Computed values

Calculations on an O atom (neighbours In at 2.03 Å (which has 4 O), In at 2.07 Å (5 O), In at 2.18 Å (6 O); 3.32 Å from the defect) at an O vacancy (charge +1; the missing O was bonded to 2 In and 2 Zn; nearest metals In at 1.9 Å, In at 2.2 Å, Zn at 2.4 Å, Zn at 3.1 Å and Zn at 3.6 Å) in a-InGaZnO4 at a low density of 5.53 g/cm³ with r2SCAN (remark: a learned potential made the glass; this form is never the stable one in HSE06) yield a Ns↑ − Ns↓ in the atom's PAW sphere of 0.002 electrons and a p spin population ρp inside the atom's PAW sphere of 0.046 electrons.
Calculations on an O atom (bonded to 2 In and 2 Zn; 3.97 Å from the defect) at an O vacancy holding one H (charge +1; as H on metal; the missing O was bonded to 3 In and 1 Zn; nearest metals In at 2.0 Å, In at 2.3 Å, In at 2.5 Å, Zn at 2.6 Å and Zn at 2.6 Å) in amorphous indium-zinc oxide (1:1 In:Zn) with r2SCAN (remark: such values missed their lab check; a learned potential made the glass) yield a nuclear quadrupole coupling constant C_Q of ¹⁷O of 2.75 MHz and an electric-field-gradient (EFG) asymmetry η of 0.54.
With HSE06 on r2SCAN+rVV10 geometries, we obtain for a polar o-phase (Pca21) Hf0.5Zr0.5O2 (110) film with 8 layers of metal ions and vacuum on both sides (polar axis c, Hf and Zr in alternate planes, at +1.5% biaxial strain, bare) (remark: not checked against measurements; the k-mesh can miss a band edge) an ionization energy averaged over both surfaces of 6.66 eV, an electron affinity averaged over both surfaces of 1.48 eV and a calculated bandgap (counting any surface states) of 5.18 eV.
Calculations on the gas-phase dissociation RuH2(CO)4⁺ (rearranged) → RuH2(CO)3 + CO⁺ with ωB97M-V//ωB97X-D3(BJ) (remark: not checked against measurements) yield a dissociation energy at 0 K of 7.72 eV.
With r2SCAN+rVV10, we obtain for Ga-site Zn in free-standing GaTe single layer (remark: such values missed their lab check) a transition level ε(+1/0) measured from the VBM of -0.13 eV, a donor ionization energy (+1/0) of 1.98 eV, a CTL (+1/0) w.r.t. vacuum of -5.67 eV, an acceptor ionization energy (0/-1) of 0.67 eV, a transition level ε(0/-1) measured down from the CBM of 1.17 eV and a CTL (0/-1) w.r.t. vacuum of -4.86 eV.
Calculations on gaseous BBrI2⁺ (doublet, rearranged, cation of: bromodiiodoborane) with ωB97X-D3(BJ) yield a Hirshfeld charge on B of 0.09 e, a Hirshfeld charge on Br of 0.15 e, a Hirshfeld partial charge on each iodine atom of 0.38 e, a spin population (Hirshfeld) of the boron atom of 0.02, a spin population (Hirshfeld) of the bromine atom of -0.01 and a Hirshfeld ρs per I atom of 0.49.
Calculations on a C atom (in C3H7Cl2Si; bonded to 3 H and C) of reacted Si(nPr)Cl3 (split into C3H7Cl2Si (on O) and Cl (on Mo)) on Mo(110), with half a layer of O in threefold hollows (2×1) (coverage 0.89 per nm²) with r2SCAN+rVV10 (remark: other products may be lower) yield a C-H bond distance of 1.09 Å, a C–C bond length of 1.52 Å and a height above the topmost non-hydrogen atom of the adsorbate-free surface of 2.7 Å.
With r2SCAN, we obtain for diffusion of interstitial Zr in 4H-SiC (path: the lowest for long-range travel within one plane, charge 0) (remark: a change of spin could lower the barrier; the supercell may bias an open shell's anisotropy; not checked against measurements) a ΔP_min, lowest principal value of the transition-state elastic dipole tensor less the orientational average of the ground-state one (P > 0 for expansion) of -10.2 eV, a ΔP2 (ΔP1 ≤ ΔP2 ≤ ΔP3), principal values of the saddle-point elastic dipole minus the orientation-averaged ground-state dipole, positive = expansive of 1.9 eV and a largest eigenvalue of ΔPij = Pij(saddle) − ⟨Pij(ground state)⟩ averaged over orientations (positive for lattice expansion) of 9.9 eV.
Calculations on CH3NCH2 on Cu(111) with rev-vdW-DF2 yield a shortest adsorbate-to-substrate N–Cu bond distance of 2.07 Å, a C–H bond length in the adsorbate of 1.10 Å and a longest carbon-nitrogen bond length in the adsorbate of 1.46 Å.
Calculations on the 90° Shockley partial in ZnTe (F-43m) (Burgers vector 1/6⟨112⟩, line along ⟨110⟩, glide plane (111), core structure: glide set, unreconstructed, dipole array with cores 20 Å apart) with r2SCAN (remark: this method missed its lab check; the structures' cores lie at unlike spacings) yield a core energy relative to the lowest-energy core structure in r2SCAN, average of the Te and Zn cores of 0.009 eV/Å.
Calculations on the aqueous cleavage of the Si-O bond of Si(OH)-O at a corner of the cage Si4O6, whose other corners bear H (a cluster model of SiO2) by HF (3 further explicit waters, etchant at 1 mol/L, associative path) with LC-ωPBE-D3(BJ)/SMD//B3LYP-D4 (remark: this method missed its lab check) yield a free energy of the pre-reaction complex with respect to the isolated reactants at 25 °C of 24.1 kJ mol⁻¹, a G(TS1) − G(separated reactants) for Si–F formation at 25 °C of 45.3 kJ mol⁻¹, a ΔG of the adduct intermediate with respect to the separate reactants at 25 °C of 28.8 kJ mol⁻¹ and a G(product complex) − G(separated reactants) at 25 °C of -57.0 kJ mol⁻¹.
With DD-r2SCAN, we obtain for H in an interstitial position (H_{i}) in sinoite (Si2N2O) (in its lowest form at each charge) (remark: not checked against measurements) a relaxation volume (charge state -1, electron reservoir at the VBM) of 5.3 Å^3, a relaxation volume ΔV_rel of the -1 charge state, Fermi energy at the conduction band edge of -4.9 Å^3, a strain derivative of the defect formation energy, dE_f/dε, for biaxial tension in the (001) plane, q = -1, EF at the VBM of -112 meV/% and a strain sensitivity of the charged-state formation energy at the VBM, q = -1, uniaxial tensile stress along [100], signed per unit tensile strain of -86 meV/%.